| crystal | symmetry | case | theory | oxygen-17 hyperfine interaction tensor eigenvalue closest to zero [MHz] | principal component of A(¹⁷O) with the second-largest magnitude [MHz] | ¹⁷O HFC principal value Aii (greatest in magnitude) [MHz] | core-polarization contribution to the ¹⁷O isotropic hyperfine coupling constant [MHz] |
|---|---|---|---|---|---|---|---|
| α-quartz SiO₂ | P3₂21 | O interstitial adjacent to a Zr dopant on a Si site (Oᵢ–Zr_Si), charge +2, spin 1, about C1 symmetry, nucleus: O with 1 O at 1.22 Å and 1 Si at 1.91 Å, 1.22 Å from the atom with the most spin | HSE06 | 22.3 | -62.5 | -94.7 | 53.6 |